Compound  Space group  Functional  Calculated smallest direct gap [eV]
AlAs2In  P3m1  evGW0@r2SCAN  1.580
Hf2Se7TeZr2  Cm  HSE06+D3(BJ)  0.215